At the hybrid DFT (HSE06) level, a La-on-Sr substitution in orthorhombic SrMg<sub>2</sub>Au in Cmcm (1/8 substitution) shows a substitution energy of -0.26 eV.
According to DFT (PBEsol), a Bi-on-Ge substitution (site 4 of 8) in triclinic ordered GeS<sub>0.125</sub>Se<sub>0.75</sub>Te<sub>0.125</sub> in P1 (1/24 substitution) has a lattice constant a of 3.977 Å, a lattice constant b of 7.015 Å, a lattice constant c of 13.55 Å, a mean distance from the doped site to its 6 nearest neighbours of 2.973 Å and a change in volume per atom of 1.353 %.
At the DFT-LDA level, a neutral vacant In site (site 3 of 5) in monoclinic ordered In<sub>0.625</sub>Al<sub>0.375</sub>Sb in Pm (32-atom supercell, referenced to the pure elements) (remark: doubtful: it includes the strain energy of another functional's geometry) shows a formation energy of 2.55 eV.
At the SCAN level, Ru substituting for Si in FeSi2 in P4/mmm (1 in 16) (remark: doubtful: it includes the strain energy of another functional's geometry) shows a substitution energy of 1.11 eV.
According to DFT (r2SCAN), the (11-20) face of trigonal ordered Mg<sub>0.25</sub>Cd<sub>0.25</sub>Zn<sub>0.5</sub>Te in P3m1 (8.8 Å thick film) has an ionization energy of 5.79 eV.
According to HISS, the (10-10) face of trigonal In<sub>3</sub>SbTe<sub>2</sub> (IST) in P-3m1 (3.7 Å thick film) (remark: doubtful: this k-mesh is coarse for a metal) has a work function of 4.54 eV.
According to hybrid DFT (HSE06), tetragonal La<sub>2</sub>NiAl<sub>4</sub>Ge<sub>2</sub> in I4/mmm (remark: doubtful: it includes the strain energy of another functional's geometry) has a formation energy of -0.70 eV per atom.
According to DFT (r2SCAN), an As-on-O substitution (site 1 of 5) in triclinic CaGe<sub>2</sub>O<sub>5</sub> (1/20 substitution) has a substitution energy of 7.08 eV.
At the N12-SX level, the (110) face of tetragonal ordered HgS<sub>0.5</sub>Te<sub>0.5</sub> in I-42d (8.8 Å thick film) shows an electron affinity of 3.99 eV.
According to MS0, the (001) face of orthorhombic YRuSn<sub>2</sub> in Cmcm (14.7 Å thick film) has a work function of 4.04 eV.
According to DFT (PBEsol), the (110) face of cubic GdPdBi in F-43m (4.7 Å thick film) has a largest spin moment on one atom of 6.912 μB.
According to DFT-LDA, a neutral Pd antisite on the Ga site in tetragonal SrMgPd<sub>2</sub>Ga in I-4m2 (supercell size: 25 atoms) has a density of states within about 0.4 eV of the Fermi level of 0.420 states/eV per atom.
At the GW (G₀W₀@r2SCAN) level, monoclinic ordered AlAs<sub>0.6</sub>Sb<sub>0.4</sub> in Cm shows a calculated widest gap near the Fermi level of 1.627 eV and a calculated gap between filled and empty levels of 1.627 eV.
According to DFT (PBEsol), the (110) face of orthorhombic Co<sub>3</sub>Cu<sub>2</sub>Al<sub>8</sub> in Cmmm (13.1 Å thick film) has a work function of 4.26 eV.
At the DFT (r2SCAN) level, a (100) surface slab of PdZrSb<sub>2</sub> (film thickness ~8 Å, plane indexed on the ordered lattice, As replacing the outermost Sb atoms) shows a work function of 4.55 eV.
At the hybrid DFT (HSE06) level, a (001) surface slab of PtPd<sub>8</sub>Sn<sub>2</sub> (film thickness ~12 Å, plane indexed on the ordered lattice, Cu replacing the outermost Pd atoms) (remark: doubtful) shows a density of states within about 0.2 eV of the Fermi level of 0.422 states/eV per atom.